Calculations on Ni$_{6}$ZrSi$_{4}$ [P-6m2, No. 187] with vdW-DF3-opt2 yield a N(E) within ~0.4 eV of E$_{F}$ of 0.502 states/eV per atom.
With GGA-PBEsol, we obtain for TaVPd10 [C2/m] a lowest ω$_{opt}$(Γ) (< 0 if imaginary) of 77.94 cm^-1.
With HSE, we obtain for wurtzite boron phosphide (+0.75% biaxial strain in the (11-20) plane) a cell length a of 3.200 Å, a lattice constant c of 5.317 Å, a volumetric mass density of 2.957 g/cm³, a mean distance to the closest neighbouring atom of 1.959 Å, a shortest P nearest-neighbour distance of 1.959 Å and a longest center-to-vertex distance in the P coordination polyhedron of 1.989 Å. Experimentally, unstrained BP (sphalerite, F-43m) has a density of 2.89 g/cm³ (300 K, pycnometry).
Calculations on Mg$_{2}$SrH$_{6}$ [P4/mmm, No. 123] (at 8 GPa) with DD-r²SCANH yield a calculated direct band gap of 4.922 eV.
Calculations on SnNiLa [P4/nmm, No. 129] with GGA-PBEsol yield a bulk modulus B of 71 GPa.
With HLE16, we obtain for Mn$_{2}$Mg$_{2}$SeTe$_{3}$ [P-4m2, No. 115] (remark: not the ground state) a hole effective mass (harmonic mean over directions) of 0.561 m_e and a maximum site-projected spin moment of 4.591 Bohr magnetons.
Calculations on ZnAuPd [Cm, No. 8] (-0.75% biaxial strain in the (001) plane) with HSE yield a N(E) within ~0.2 eV of E$_{F}$ of 0.189 states/eV per atom, a strain-induced change in total energy of 1.306 meV/atom and a ⟨σ$_{∥}$⟩ (tension positive) of -1.737 GPa.
With MACE-MPA-0 (machine-learned potential), we obtain for Ca2BiSbO6 [R-3] a C$_{44}$ of 55.50 GPa, a Voigt-Reuss-Hill Poisson ratio ν$_{VRH}$ of 0.294, a polycrystalline longitudinal sound velocity of 5.813 km/s, an aggregate shear-wave velocity V$_{S}$ of 3.139 km/s and a θ$_{D}$ from the mean sound velocity of 427.7 K.
With OFR2, we obtain for InBa$_{2}$AsO$_{6}$ [Fm-3m, No. 225] (remark: doubtful: the gap is so narrow that the bands may be crossed or inverted) a calculated band gap E$_{g}$ of 0.08 eV.
With r²SCAN+D3(BJ), we obtain for BaRaCaWO6 [F-43m] a V/N of 15.0 A^3/atom.
Calculations on Ag3Al5 [Amm2] with GGA-PBEsol yield a bulk modulus B of 96 GPa.
With PET-OMat-S+D3(BJ) (machine-learned potential), we obtain for Sr2LuPO6 [Fm-3m] (started as R-3) a ΔE relative to Fm-3m of 0.75 meV/atom.
With r²SCAN, we obtain for Cu$_{2}$Te$_{2}$S [C2/m, No. 12] a cell length a of 16.73 Å, a length of lattice vector b of 3.953 Å, a lattice constant c of 6.857 Å, a volumetric mass density of 6.076 g/cm³, a mean distance to the closest neighbouring atom of 2.394 Å and a cell angle beta (conventional cell) of 92.86 deg.
Calculations on Sc2ZrGaC [P4/mmm] with BEEF-vdW (remark: without LO-TO splitting) yield a highest phonon wavenumber at q = 0 (without LO–TO splitting) of 569 cm^-1.
With OFR2, we obtain for Co$_{3}$Ge [Pm-3m, No. 221] a calculated band gap E$_{g}$ of 0.00 eV.
Calculations on Mn$_{2}$NbTi [P4/mmm, No. 123] with GGA-PBEsol yield a calculated band gap E$_{g}$ of 0.00 eV.
With r²SCAN, we obtain for LiCdInSe3 [Cm] (+1.2% biaxial strain in the (001) plane) a strain-induced change in total energy of 1.298 meV/atom and a ⟨σ$_{∥}$⟩ (tension positive) of 0.633 GPa.
With SevenNet-l3i5 (machine-learned potential), we obtain for NbTlBa$_{2}$O$_{6}$ [Fm-3m, No. 225] a polycrystalline shear modulus in the Voigt-Reuss-Hill approximation of 52.56 GPa, an E$_{Hill}$ of 137.2 GPa, a C$_{11}$ of 189.1 GPa, a C$_{12}$ of 81.70 GPa, a C$_{44}$ of 51.83 GPa and a Voigt-Reuss-Hill Poisson ratio ν$_{VRH}$ of 0.305.
With HSE12, we obtain for RhRuTiGe [F-43m, No. 216] a N(E) within ~0.2 eV of E$_{F}$ of 0.783 states/eV per atom and an average Fermi velocity of 2.546 10⁵ m/s.
With HSE, we obtain for FeB (iron monoboride) [Cmcm, No. 63] (remark: doubtful) a lowest ω$_{opt}$(Γ) (< 0 if imaginary) of 204.3 cm^-1.
With GGA-PBEsol, we obtain for InGeTe$_{2}$ [R-3m, No. 166] (-1% uniaxial strain along [1-100]) (remark: without LO-TO splitting) a highest phonon wavenumber at q = 0 (without LO–TO splitting) of 148 cm^-1.
With r²SCAN+SOC, we obtain for Hg3Se2Te [P3m1] (on the lattice of Cd3Se2Te) a calculated band gap E$_{g}$ of 0.00 eV.
Calculations on CdMg$_{2}$O$_{3}$ [C2/c, No. 15] with r²SCAN (remark: without LO-TO splitting) yield a highest phonon wavenumber at q = 0 (without LO–TO splitting) of 569 cm^-1.
With RPA@r²SCAN, we obtain for PdO$_{2}$F [C222$_{1}$, No. 20] an enthalpy of formation of -0.39 eV/atom.